Computed values

formula, symmetry, system, method, remark, result
PdCuAl2, P4/mmm, -, r2SCAN+D3(BJ)-ATM, -, density of states N(E) averaged over approximately EF ± 0.2 eV 0.188 states/eV per atom; average band velocity magnitude at EF 11.96 10⁵ m/s
La2Ti2O7 (lanthanum dititanate), C2/m, -, PET-OMAD-S (machine-learned potential), doubtful: it relaxed to a cell whose proportions differ from the given one's by over 8%, lowest optical-branch frequency at the BZ center (negative for an imaginary mode) 84.45 cm^-1
Cd3S2Se, Immm, at 1.5 GPa, DFT-r2SCAN, without LO-TO splitting, highest Γ-point phonon frequency 250 cm^-1
ScGaAl2N4, P-42m, +0.5% biaxial strain in the (001) plane, DFT-r2SCAN, -, lattice parameter a 4.537 Å; lattice parameter c 4.544 Å; calculated density 3.988 g/cm^3; mean nearest-neighbour distance 1.940 Å; shortest Ga–neighbor distance in the first coordination shell 1.981 Å; longest center-to-vertex distance in the Ga coordination polyhedron 1.981 Å
HfV2C, Cmmm, -, DFT-r2SCAN, -, formation energy from the elements -0.44 eV/atom
Cd3ZnTe2S2, Pmm2, -, DFT-r2SCAN, -, formation energy from the elements -0.67 eV/atom
Ni5Ag3, Cmmm, on the lattice of Pd5Ag3, MVS, -, spin polarization P close to the Fermi level -79.35 %; largest on-site spin moment 0.769 μB
LiAgIn2S4, I-4, -, DFT-PBEsol, -, lowest optical-branch frequency at the BZ center (negative for an imaginary mode) 51.72 cm^-1
HfTi2S6, P-31m, -1.5% biaxial strain in the (0001) plane, r2SCAN+D3(BJ), -, "ΔE vs. the undeformed cell 5.351 meV per atom; average in-plane normal stress (+ tensile, − compressive) -2.905 GPa"
LaPt4Ag, F-43m, -, DFT-PBEsol, -, density of states N(E) averaged over approximately EF ± 0.2 eV 0.735 states/eV per atom; Voigt–Reuss–Hill shear modulus 72.83 GPa; VRH-averaged elastic modulus E 192.6 GPa; elastic tensor component C11 258.1 GPa; elastic tensor component C12 142.3 GPa; elastic tensor component C44 84.90 GPa
Hf5Hg, P4/mmm, -, DFT-r2SCAN, -, lowest optical-branch frequency at the BZ center (negative for an imaginary mode) 54.83 cm^-1
ZnAs2Te, R3m, -, r2SCAN+rVV10, -, theoretical bandgap 0.49 eV
SrCa3Mg6Ga2, R3m, -, PET-OMat-S (machine-learned potential), without LO-TO splitting, highest Γ-point phonon frequency 309 cm^-1
Fe4Ag5, I4/mmm, -, DFT-r2SCAN, -, volume per atom 15.3 Å³ per atom
MoCu2, I4/mmm, -, BEEF-vdW, -, volume per atom 13.5 Å³ per atom
Ge5C3, Cm, +1% biaxial strain in the (001) plane, DFT-PBEsol, -, density of states N(E) averaged over approximately EF ± 0.2 eV 0.121 states/eV per atom
Al4NP2As, P-4m2, -, DFT-r2SCAN, -, volume per atom 17.9 Å³ per atom
Co5Al2In, I4/mmm, -, DFT-r2SCAN, -, formation energy from the elements -0.14 eV/atom
heazlewoodite-type trinickel diselenide, -, -, WC, -, density of states N(E) averaged over approximately EF ± 0.2 eV 0.448 states/eV per atom
Cs2LiSbCl6, Fm-3m, -, DD-r2SCANH, -, theoretical Eg (direct) 5.319 eV
Nb4Mn, I4/m, "+3% biaxial strain in the (001) plane, other dimensions held", DFT-HSE06, -, lowest optical-branch frequency at the BZ center (negative for an imaginary mode) 142.0 cm^-1
InS (indium monosulfide), R-3m, +3% shear strain between [11-20] and [0001], DFT (LDA), -, lowest optical-branch frequency at the BZ center (negative for an imaginary mode) 45.63 cm^-1
La2TlTe, Cmcm, -, DFT-PBEsol, without LO-TO splitting, highest Γ-point phonon frequency 148 cm^-1
TiMoS2Te2, P3m1, +3% shear strain between [11-20] and [0001], HSE06+D3(BJ), -, ΔE vs. the undeformed cell 1.102 meV per atom; σ_shear 0.543 GPa
BaYSe2F, P4/mmm, -, PET-MAD-S 1.6+D3(BJ) (machine-learned potential), without LO-TO splitting, highest Γ-point phonon frequency 433 cm^-1
Ge2Si2C, R3m, -, DFT (LDA), -, volume per atom 16.2 Å³ per atom
FrCdCl3, P6_3/mmc, -, DFT-r2SCAN, -, theoretical bandgap 4.35 eV
AgSF6, Fm-3m, -, DFT (LDA), -, bulk elastic modulus 65 GPa
PNO2F6, Cmmm, at 1.5 GPa, HISS, -, theoretical bandgap 6.61 eV
ZnTiO3 (zinc metatitanate), P-1, -, r2SCAN+D3(BJ), -, lowest optical-branch frequency at the BZ center (negative for an imaginary mode) 94.48 cm^-1; average high-frequency dielectric constant 3.776; static refractive index n(0) averaged over directions 1.943
Rb2AgInI4, P2/m, -, AM05, -, average high-frequency dielectric constant 4.107; static refractive index n(0) averaged over directions 2.027
Ga2NP, R3m, +1% uniaxial strain along [1-100], DFT-r2SCAN, -, volume per atom 15.7 Å³ per atom